First-principles data

compound, space group, system, functional, result
Y2ZrN2S2, "P-6m2, No. 187", -, vdW-DF-cx, harmonic mean of the directional hole effective masses 0.234 m_e
Mg4PTe2Br, "Pmm2, No. 25", -, PET-MAD-S 1.6 (machine-learned potential), Hill shear modulus 11.03 GPa; aggregate Young's modulus Y (VRH) 29.42 GPa
SnGeSe2, "Cmc21, No. 36", "(100) biaxial strain, ε = +1.6%", rev-vdW-DF2, longest Se bond length in the first coordination shell 3.445 Å
MoV3O8, "C2/m, No. 12", "+1.5% biaxial strain in (001), no Poisson relaxation", hybrid DFT (HSE06), calculated band gap 0.00 eV
LiInO2, "R-3m, No. 166", uniaxially strained by +0.75% along [0001], PBE+D3(BJ), volume 11.2 Å^3/atom
CoF2, P42/mnm, -3.6% biaxial strain in the (001) plane, PBE+U, net magnetization 0.00 Bohr magnetons per atom
MgAg2SiS4, I-4, "+4.5% biaxial strain in the (001) plane, other dimensions held", HSE06@PBE, calculated band gap 2.63 eV
PtB, "P63/mmc, No. 194", -, optB88-vdW, formation energy per atom 0.19 eV per atom